First-principles data

5-layer stack of MoS2 in AbA CaC BcB CbC BaB stacking, sites lettered from the bottom, anions in capitals
functional: rev-vdW-DF2
remark: not checked against measurements
lattice constant (fixed at the lone layer's): 3.163 Å
interlayer binding energy (per interface): 22.68 meV/Å²
electrostatic potential step (vacuum above minus below): 63.0 mV
out-of-plane 2D polarization (positive upward): 0.558 pC/m

a parallel bilayer of BN sliding from Ab Bc to Ab Ca stacking, sites lettered from the bottom, anions in capitals
functional: LDA
remark: not checked against measurements
lattice constant (fixed at the lone layer's): 2.489 Å
change in the electrostatic potential step (vacuum above minus below): -302.5 mV
switchable 2D polarization (half the magnitude of the change in the vertical dipole per area): 1.339 pC/m
sliding barrier: 4.65 meV per unit cell
sliding barrier per area: 0.867 meV/Å²
peak interlayer shear stress: 301 MPa

a stack of MoSe2, WSe2 and WSe2 (bottom to top) in AbA CaC BcB stacking, sites lettered from the bottom, anions in capitals, strained to a common lattice
functional: rev-vdW-DF2
remark: not checked against measurements
lattice constant: 3.297 Å
interlayer binding energy (per interface): 22.45 meV/Å²
electrostatic potential step (vacuum above minus below): 148.3 mV
out-of-plane 2D polarization (positive upward): 1.313 pC/m

a 5-layer stack of WSe2 in AbA CaC AbA CaC AcA stacking, sites lettered from the bottom, anions in capitals
functional: rev-vdW-DF2
remark: not checked against measurements
lattice constant (fixed at the lone layer's): 3.299 Å
interlayer binding energy (per interface): 22.63 meV/Å²
electrostatic potential step (vacuum above minus below): 53.2 mV
out-of-plane 2D polarization (positive upward): 0.471 pC/m

a 4-layer stack of InSe in AbbA BccB AbbA BaaB stacking, sites lettered from the bottom, anions in capitals
functional: LDA
remark: not checked against measurements
lattice constant (fixed at the lone layer's): 3.951 Å
electrostatic potential step (vacuum above minus below): -3.5 mV
out-of-plane 2D polarization (positive upward): -0.031 pC/m

stack of α-In2Se3 (fourfold side up), α-In2Se3 (fourfold side down) and α-In2Se3 (fourfold side down) (bottom to top) in AcBbA CbBaC AbBcA stacking, sites lettered from the bottom, anions in capitals
functional: optB86b-vdW
remark: not checked against measurements
lattice constant (fixed at the lone layer's): 4.047 Å

4 ML WS₂ film with layer sequence (AbA)(CaC)(BcB)(CbC), sites lettered from the bottom, anions in capitals
functional: rev-vdW-DF2
remark: not checked against measurements
lattice constant (fixed at the lone layer's): 3.170 Å
interlayer binding energy (per interface): 22.61 meV/Å²
electrostatic potential step (vacuum above minus below): 122.2 mV
out-of-plane 2D polarization (positive upward): 1.082 pC/m